Calculated properties

Within DFT (r2SCAN), (Nb2O5)0.235(ZrO2)0.407(TiO2)0.358 glass (remark: a learned potential made the glass) is found to have a static dielectric constant of 27.2.
Within DFT (r2SCAN), amorphous Ge29Te46Se25 (remark: a learned potential made the glass) is found to have a static dielectric constant of 17.0.
Within DFT (r2SCAN), B0.67Si0.33O0.67N0.67 glass (remark: a learned potential made the glass) is found to have a static dielectric constant of 4.85.
(In2O3)0.209(HfO2)0.392(Ga2O3)0.142(SnO2)0.257 glass was studied in DFT (r2SCAN) (remark: a learned potential made the glass), where its static dielectric constant equals 15.2.
Within DFT (r2SCAN), Hf0.72Lu0.28O1.47N0.26 glass (remark: a learned potential made the glass) is found to have a static dielectric constant of 20.1.
Within DFT (r2SCAN), (Y2O3)0.365(Al2O3)0.222(ZrO2)0.413 glass (remark: a learned potential made the glass) is found to have a static dielectric constant of 16.7.
Ge34As28Se38 glass (at.%) was studied in DFT (r2SCAN) (remark: a learned potential made the glass), where its static dielectric constant equals 15.7.
(HfO2)0.5(TiO2)0.25(TeO2)0.25 glass was studied in DFT (r2SCAN) (remark: a learned potential made the glass), where its static dielectric constant equals 21.1.
(Al2O3)0.587(HfO2)0.222(SrO)0.19 glass was studied in DFT (r2SCAN) (remark: a learned potential made the glass), where its static dielectric constant equals 9.79.
Within DFT (r2SCAN), amorphous Sn62Al25Ga8Zn5 oxide (remark: a learned potential made the glass) is found to have a static dielectric constant of 13.0.
Within DFT (r2SCAN), amorphous Ti40Al36La24 oxide (remark: a learned potential made the glass) is found to have a static dielectric constant of 18.4.
amorphous Sn57Zn27Mg16 oxide was studied in DFT (r2SCAN) (remark: a learned potential made the glass), where its static dielectric constant equals 14.3.
(Ga2O3)0.481(GeO2)0.237(WO3)0.178(MgO)0.104 glass was studied in DFT (r2SCAN) (remark: a learned potential made the glass), where its static dielectric constant equals 9.87.
Within DFT (r2SCAN), Hf0.85La0.15O1.42N0.33 glass (remark: a learned potential made the glass) is found to have a static dielectric constant of 20.2.
(HfO2)0.74(SiO2)0.219(Sc2O3)0.042 glass was studied in DFT (r2SCAN) (remark: a learned potential made the glass), where its static dielectric constant equals 14.8.
Within DFT (r2SCAN), Hf0.51Al0.49O1.41N0.23 glass (remark: a learned potential made the glass) is found to have a static dielectric constant of 14.7.
Within DFT (r2SCAN), amorphous In32Sn30Ga23Zn15 oxide (remark: a learned potential made the glass) is found to have a static dielectric constant of 16.7.
Si0.76B0.24O1.56N0.21 glass was studied in DFT (r2SCAN) (remark: a learned potential made the glass), where its static dielectric constant equals 3.90.
(HfO2)0.743(TiO2)0.147(Al2O3)0.047(ZrO2)0.063 glass was studied in DFT (r2SCAN) (remark: a learned potential made the glass), where its static dielectric constant equals 19.3.
Within DFT (r2SCAN), amorphous Ge41As28S31 (remark: a learned potential made the glass) is found to have a static dielectric constant of 19.2.
Within DFT (r2SCAN), (HfO2)0.824(Al2O3)0.141(La2O3)0.035 glass (remark: a learned potential made the glass) is found to have a static dielectric constant of 17.0.
Within DFT (r2SCAN), (In2O3)0.429(SnO2)0.343(SiO2)0.229 glass (remark: a learned potential made the glass) is found to have a static dielectric constant of 12.9.
(ZrO2)0.561(La2O3)0.223(Al2O3)0.216 glass was studied in DFT (r2SCAN) (remark: a learned potential made the glass), where its static dielectric constant equals 18.9.
amorphous Sb32As27Te27S14 was studied in DFT (r2SCAN) (remark: a learned potential made the glass), where its static dielectric constant equals 34.6.
(SnO2)0.437(In2O3)0.149(ZnO)0.253(SiO2)0.161 glass was studied in DFT (r2SCAN) (remark: a learned potential made the glass), where its static dielectric constant equals 12.7.
Within DFT (r2SCAN), (SiO2)0.5(GeO2)0.239(Al2O3)0.087(ZrO2)0.174 glass (remark: a learned potential made the glass) is found to have a static dielectric constant of 6.19.
Within DFT (r2SCAN), (La2O3)0.351(HfO2)0.649 glass (remark: a learned potential made the glass) is found to have a static dielectric constant of 21.4.
amorphous B67Zn33 oxide was studied in DFT (r2SCAN) (remark: a learned potential made the glass), where its static dielectric constant equals 6.70.
(La2O3)0.338(TiO2)0.621(Ta2O5)0.041 glass was studied in DFT (r2SCAN) (remark: a learned potential made the glass), where its static dielectric constant equals 24.0.
amorphous Ta68Al32 oxide was studied in DFT (r2SCAN) (remark: a learned potential made the glass), where its static dielectric constant equals 15.3.
amorphous In47Zn30Zr23 oxide was studied in DFT (r2SCAN) (remark: a learned potential made the glass), where its static dielectric constant equals 16.9.
(HfO2)0.612(La2O3)0.25(TiO2)0.137 glass was studied in DFT (r2SCAN) (remark: a learned potential made the glass), where its static dielectric constant equals 21.9.